Computed values

compound, space group, system, functional, remark, specific surface energy [J/m²]
LiC₆, No. 191, "(101̄0) surface, film 7.5 angstroms in thickness", WC, doubtful: it includes the strain energy of another functional's geometry, 4.27
AgCd₂AlO₄, No. 121, "(100) surface, film 5.1 angstroms in thickness", GGA-PBEsol, -, 1.24
TiTaO₄, No. 13, "(001) surface, film 7.5 angstroms in thickness", r²SCAN+rVV10, -, 1.83
Ru₂Ni₂Cu₃, No. 160, "(112̄0) surface, film 5.1 angstroms in thickness", HISS, doubtful: it includes the strain energy of another functional's geometry, 2.16
IrNi, No. 141, "(100) surface, film 5.4 angstroms in thickness", vdW-DF-C09, doubtful: it includes the strain energy of another functional's geometry, 3.59
Ba₂HfOS₃, No. 71, "(010) surface, film 7.5 angstroms in thickness", r²SCAN+D3(BJ), -, 0.90
Sc₅BiTe₄, No. 71, "(010) surface, film 11.7 angstroms in thickness", LDA, doubtful: it includes the strain energy of another functional's geometry, 0.54
FrNa₂P, No. 59, "(100) surface, film 9.9 angstroms in thickness", GGA-PBEsol, -, 0.36